With r²SCAN+rVV10, we obtain for a surface Mo atom (bonded to O and 10 Mo, and to O and C of the adsorbate; 1.1 Å below the adsorbate-free surface's top heavy atom) beside intact adsorbed butanal on O-covered Mo(110) (0.50 ML, threefold sites, 2×1) (coverage 0.89 per nm²) a d(Mo–O) of 2.09 Å, a shortest Mo-Mo bond distance of 2.59 Å, a d_max(Mo–Mo) of 3.20 Å, a molybdenum–oxygen bond distance to the adsorbate of 2.06 Å and a molybdenum–carbon bond distance to the adsorbate of 2.37 Å.

Calculations on a Mo atom (bonded to O and 4 Cl, and to O of the surface) of intact adsorbed MoOCl4 on dried amorphous SiO2 surface with strained, exposed Si and a free OH density of 1.4 nm⁻² (coverage 0.69 per nm²) with r²SCAN+rVV10 (remark: one small patch, and a learned potential made the glass; the surface is metastable, as it has a lower form; at best metastable, as a reacted form is lower) yield a d(Mo–O) of 1.66 Å, a smallest bonded Mo–Cl distance of 2.24 Å, a Mo-Cl bond length (max) of 2.51 Å, a Mo(adsorbate)-O(surface) bond distance of 2.25 Å and a vertical position with respect to the top non-H surface atom prior to adsorption of 1.7 Å.